DFT results

- ordered SnS1.5Se0.5 (Ima2), -3% (001) biaxial strain: HISS calculated band gap 1.54 eV
- Ga2AsSb (Cm): HSE06 calculated band gap 0.79 eV; vs observed: GaAs0.5Sb0.5 (alloy, F-43m): band gap = 0.81 eV
- ordered SrSe0.8Te0.2 (I4/m): HSE06 calculated band gap 2.93 eV
- 4H-SiC (P63mc), -3.6% biaxial strain in the (0001) plane, other dimensions held: HSE06 calculated band gap 2.97 eV; vs observed: unstrained SiC (4H, P63mc): band gap = 3.26 eV (300 K)
- Ti2Ag (I4/mmm), -1% uniaxial strain along [100]: HSE06 calculated band gap 0.00 eV
- Li2CdIn (F-43m): LDA calculated band gap 0.00 eV
- Sr6Ca2N4Se (R3m), +0.8% biaxial strain in the (0001) plane: r2SCANh calculated band gap 0.90 eV
- NbMoCu2Al4 (P-4m2): HSE06 calculated band gap 0.00 eV
- TaCu3Zn2 (P4/mmm): HSEsol calculated band gap 0.00 eV
- zinc blende indium antimonide (F-43m), +4.5% (111) biaxial strain: r2SCAN calculated band gap 0.00 eV; vs observed: unstrained InSb (zincblende, F-43m): band gap = 0.17 eV (300 K)
- W2OF8 (C2/m): HISS (remark: doubtful: the cells may be in different spin or electronic states, so their differences needn't come from the stated change) calculated band gap 1.61 eV
- ordered Pd2In0.5Ga0.5Al2 (C2/m), ε = -3% along [001], all other strain components zero: HSE06 calculated band gap 0.00 eV
- ordered Ba0.5Sr0.5FeO3 (Fm-3m): rSCAN calculated band gap 0.00 eV
- ZrRu2Si (Fm-3m): HSE06 calculated band gap 0.89 eV
- germanium ditelluride (GeTe2) (I4/mmm): HSE06 calculated band gap 0.00 eV; vs observed: GeTe2 (phase not stated): optical gap = 0.82 eV (film, annealed at 100 °C, partly crystallised, Tauc plot)
- HgAl4As4Se (R3m): HSE06 calculated band gap 1.91 eV
- TiNb5 (Cmmm), at p = 10 GPa: HSE03 calculated band gap 0.00 eV
- MoRu2Ni (P-6m2): HSEsol calculated band gap 0.00 eV
- rhombohedral LaCuO3, uniaxial [0001] strain of -1.2%: HSE06 calculated band gap 0.00 eV
- Sr6Te3S2Se (C2): HSE06 calculated band gap 2.61 eV
- TaAu5 (C2/m), -1.5% biaxial strain in the (001) plane: r2SCAN calculated band gap 0.00 eV
- CsNa2Sb (R-3m): SCAN0 calculated band gap 1.63 eV
- rhodium aluminide (RhAl) (P42/mmc): HSE06 calculated band gap 0.00 eV
- ordered Mg0.25Hg0.25Zn0.5Te0.75Se0.25 (Cm): r2SCAN calculated band gap 1.31 eV